DFT-r2SCAN predicts that Sc4Ga3Si5 (Cm) has an average distance d_avg from Si to the 8 nearest atoms of 2.772 Å and an average distance d_avg from Ga to the 8 nearest atoms of 2.775 Å.